Computed values

Within DFT-PBEsol, a neutral Cu-on-Ga antisite in CuCd2GaS4 (Cm) (32-atom cell, from the pure elements) is found to have an E<sub>f</sub> of 1.48 eV.
Within DFT-HSE06, a neutral vacant hydrogen site in HCrO<sub>2</sub> (Cc) (32-atom cell, from the pure elements) (remark: doubtful: it includes the strain energy of another functional's geometry) is found to have an E<sub>f</sub> of 2.47 eV.
A neutral vacant tungsten site (site 3 of 3) in VW<sub>3</sub>Se<sub>8</sub> (Pmm2) (24-atom cell, from the pure elements) was studied in SCAN+rVV10 (remark: doubtful: the cells may be in different spin or electronic states, so their differences needn't come from the stated change), where its E<sub>f</sub> equals 4.70 eV.
Within DFT-PBEsol, a neutral manganese self-interstitial in Na<sub>2</sub>CdMnCl<sub>6</sub> (R3) (30-atom cell, from the pure elements) is found to have an E<sub>f</sub> of 2.45 eV.
Within DFT-r2SCAN, a neutral vacant nitrogen site (next to 3 Mg and 3 Mo) in MgZnMo<sub>2</sub>N<sub>4</sub> (P-3m1) (32-atom cell, from the pure elements) is found to have an E<sub>f</sub> of 3.73 eV.
A neutral uranium-on-gold antisite defect in UAuCu<sub>4</sub> (F-43m) (24-atom cell, from the pure elements) was studied in DFT-r2SCAN (remark: not the ground state; doubtful: it includes the strain energy of another functional's geometry), where its E<sub>f</sub> equals 0.07 eV.
A neutral V-on-Ni antisite (next to 12 Ni) in VNi7 (Fm-3m) (32-atom cell, Ni-rich) was studied in DFT-PBEsol, where its E<sub>f</sub> equals -1.02 eV.
Within DFT-HSE06, a neutral vacant aluminum site (next to 10 Al and 2 Cr) in CrAl<sub>7</sub> (Fm-3m) (32-atom cell, Al-rich) (remark: doubtful: it includes the strain energy of another functional's geometry) is found to have an E<sub>f</sub> of 0.95 eV.
Within DFT-HSE06, a neutral rhodium-on-scandium antisite defect in Sc<sub>2</sub>Rh<sub>6</sub>B (Fm-3m) (36-atom cell, from the pure elements) (remark: doubtful: it includes the strain energy of another functional's geometry) is found to have an E<sub>f</sub> of 4.55 eV.
Within BEEF-vdW, a neutral S interstitial in Y4InS2 (P21/m) (28-atom cell, from the pure elements) (remark: doubtful: it includes the strain energy of another functional's geometry) is found to have an E<sub>f</sub> of -1.91 eV.
Within OFR2, a neutral tungsten-on-vanadium antisite defect in VW<sub>3</sub> (Fm-3m) (32-atom cell, W-rich) (remark: doubtful: it includes the strain energy of another functional's geometry) is found to have an E<sub>f</sub> of -0.17 eV.
A neutral vacant phosphorus site in Ba<sub>5</sub>SbP<sub>2</sub> (Fmmm) (32-atom cell, from the pure elements) was studied in vdW-DF-cx (remark: doubtful: it includes the strain energy of another functional's geometry), where its E<sub>f</sub> equals 4.02 eV.